Simulation summary

a learned potential (on structures that it relaxed and DFT didn't) gives Ca2O7Ta2 [Fd-3m] (ion: O, by: vacancy, directions: 1) a MLIP migration energy for vacancy-mediated O diffusion along the most favorable pathway of 2.80 eV. r2SCAN+rVV10 gives Li2MgZn5In10Te4Se18 [C2] a calculated band gap E_g of 1.3 eV.